## organosilicate glass (SiCOH) in porous form (methyl:Si = 2:3, cell formula Si27C18O45H54), one Ne atom
r²SCAN on r²SCAN+rVV10 geometries results
remark: not checked against measurements; the glass is a bond-switching model
insertion energy at the most favorable site (from the gas phase, negative when bound, median across 5 cells): -0.05 eV

## low-k organosilicate glass (SiCOH) with a 1:3 CH3:Si ratio (Si30C10O55H30 supercell), one H2O molecule
PBE0-D3(BJ) on r²SCAN+rVV10 geometries results
remark: not checked against measurements; the glass is a bond-switching model
insertion energy at the most favorable site (from the gas phase, negative when bound, median across 5 cells): -0.45 eV

## low-k organosilicate glass (SiCOH) with a 1:1 CH3:Si ratio (Si22C22O33H66 supercell), one N2 molecule
r²SCAN on r²SCAN+rVV10 geometries results
remark: not checked against measurements; the glass is a bond-switching model
insertion energy at the most favorable site (from the gas phase, negative when bound, median across 5 cells): -0.01 eV

## amorphous carbon hydrogenated to 36 at.% H (model composition C96H54), one Kr atom
r²SCAN+rVV10 results
remark: not checked against measurements; the glass is a bond-switching model
insertion energy at the most favorable site (from the gas phase, negative when bound, median across 5 cells): -0.30 eV
dissolution energy at the most favorable site including zero-point energy (referenced to the free gas, negative for binding, median across 5 cells): -0.28 eV

## low-density amorphous SiO2, one Ar atom
r²SCAN on r²SCAN+rVV10 geometries results
remark: not checked against measurements; the glass is a bond-switching model
insertion energy at the most favorable site (from the gas phase, negative when bound, median across 5 cells): -0.08 eV

## BPSG with an atomic ratio B:P:Si = 3:2:14 (modeled as Si28B6P4O75), one triplet O2 molecule
rev-vdW-DF2 on r²SCAN+rVV10 geometries results
remark: not checked against measurements; the glass is a bond-switching model; the search can miss sites where the gas takes an electron or reacts
insertion energy at the most favorable site (from the gas phase, negative when bound, median across 5 cells): -0.23 eV

## hydrogenated amorphous silicon carbonitride (a-SiCN:H, 21 at.% H, Si46N32C26H28 cell), one Cl2 molecule
rev-vdW-DF2 on r²SCAN+rVV10 geometries results
remark: not checked against measurements; the glass is a bond-switching model; for the intact gas, which may also react with the glass; in some cells the gas is partly an ion, which semilocal DFT favours
insertion energy at the most favorable site (from the gas phase, negative when bound, median across 5 cells): -0.31 eV

## organosilicate glass (SiCOH) with CH2 as a quarter of its bridges (modelled as Si32C16O48H32), one NO molecule
r²SCAN+rVV10 results
remark: not checked against measurements; the glass is a bond-switching model; the search can miss sites where the gas takes an electron or reacts; in some cells a lower site may be missing
insertion energy at the most favorable site (from the gas phase, negative when bound, median across 5 cells): -0.32 eV
dissolution energy at the most favorable site including zero-point energy (referenced to the free gas, negative for binding, median across 5 cells): -0.29 eV